Computed values

Mg-Ag-In-Sn compound MgAgInSn in Cm by PBEsol -> average of the 10 shortest interatomic distances from the Sn site 3.069 Å